Simulation summary

Task: estimate the r²SCAN result for tetragonal CuAuZn [#107].
Answer: states at the Fermi level 0.26 per eV per atom

Q: What does r²SCAN give for Au2Zn2Ga [Pmmn]?
A: The states at the Fermi level is 0.29 per eV per atom.

Task: estimate the r²SCAN result for Zr2VAl [P4/mmm].
Answer: states at the Fermi level 0.60 per eV per atom

Task: estimate the r²SCAN result for monoclinic Ca4Au5Zn3 [#6].
Answer: states at the Fermi level 0.49 per eV per atom